{"formula": "all-amorphous HfO2-on-InGaZn4O7 stack", "case": "Zn atom (bonded to 3 O at 1.85 to 1.96 Å; 3.0 Å from the defect's centre; 1.2 Å into the amorphous InGaZn4O7 from the interface) at an O vacancy with added 2 H (charge +4; 1.0 Å into the amorphous InGaZn4O7 from the interface) in a stack", "xc": "HSE06", "remark": "one small model of the interface; includes a wider rearrangement of the stack; the passivant doesn't stay bonded at the defect", "IAO atomic charge of zinc in the electronic ground state [e]": 1.48}